First-principles data

Q: What does HSE06 give for SnCsH (space group #11)?
A: The density is 4.043 g/cc, the average distance from each atom to its closest neighbor is 2.195 angstrom, the unit cell dimension a is 5.964 angstrom, the b is 4.736 angstrom, the cell length c is 7.889 angstrom and the β (conventional cell) is 111.4 °.

Task: estimate the r2SCAN result for Tl2HgClF (space group #119).
Answer: density 7.231 g/cc, average distance from each atom to its closest neighbor 3.009 angstrom, mean bond length at the F site for 4-fold coordination 2.799 angstrom and mean bond length at the Cl site for 4-fold coordination 2.799 angstrom